Compound; Symmetry; Theory; Formation energy from the elements [eV atom⁻¹]
rhombohedral Tm2GeI2; #166; r²SCAN+rVV10; -1.40